Simulation summary

rev-vdW-DF2 run on reaction Ru(dmbd)* → Ru* + dmbd* on Ru(10-15), dmbd: 2,3-dimethylbutadiene finished: Ru-C distance in the transition state (breaking bond) = 2.27 Å, magnitude of the transition state's imaginary frequency (rigid slab) = 81 cm-1, net Bader charge on the adsorbate in the transition state = -0.33 e, zero-point correction to the forward barrier = 0.00 eV
rev-vdW-DF2 run on C2H6(ads) on Ir(211) finished: shortest bond from adsorbate H to surface Ir = 1.98 Å, longest C-H bond length within the adsorbate = 1.15 Å, C-C bond length within the adsorbate = 1.52 Å
B2GP-PLYP-D3(BJ)//ωB97X-D3(BJ) run on gas-phase dissociative ionization e⁻ + n-Si4H10 → Si2H5⁺ + Si2H5 + 2 e⁻, parent molecule: tetrasilane (remark: not checked against measurements) finished: thermochemical threshold energy at 0 K = 10.67 eV
r2SCAN + T-matrix and Boltzmann transport run on monoclinic hafnium(IV) oxide [P2_1/c], Sn_Hf, uncharged defects at 1E20/cm3, mean over crystal directions (remark: this method missed its lab check; the host's anharmonic force constants fit less well than usual) finished: lattice thermal conductivity at 200 K = 19.6 W/(m K), lattice thermal conductivity at 400 K = 9.13 W/(m K), lattice thermal conductivity at 600 K = 6.16 W/(m K)